First-principles data

Q: What does r2SCAN give for Ag1 Au4 Ga3 Y2 [P-4m2, tetragonal]?
A: The Ga 4s PDOS per atom integrated over occupied states is 1.3, the centre of gravity of the occupied Ga 4s states with respect to the Fermi energy is -6.85 eV, the Ga 4p PDOS per atom integrated over occupied states is 2.6 and the centre of gravity of the occupied Ga 4p states with respect to the Fermi energy is -3.32 eV.